Calculated properties

According to r2SCAN, the (100) surface of CoPt4Ni4 [I4/mmm] (7.9 Å film) has a surface energy of 2.2 J/m². According to LDA, neutral interstitial Po in RbIrPoO6 [P312] (27-atom host supercell) has a net spin moment of the cell of 2 μB and a largest spin moment on one atom of 0.356 μB.